First-principles data

At the HSE06 on r2SCAN geometries level, an O atom (bonded to 2 In and 2 Zn; to 2 In and 1 Zn without the defect; 3.33 Å from the defect) at an O vacancy (charge +2; the missing O was bonded to 2 In and 1 Ga; nearest metals In at 2.1 Å, In at 2.5 Å, Ga at 2.6 Å, Ga at 3.2 Å and Zn at 3.6 Å) in low-density amorphous structure of InGaZnO<sub>4</sub> at 5.53 grams per cubic centimetre (remark: such values missed their lab check; a learned potential made the glass; includes a lasting rearrangement of the glass) shows a quadrupole coupling C_Q of ¹⁷O of 3.06 MHz.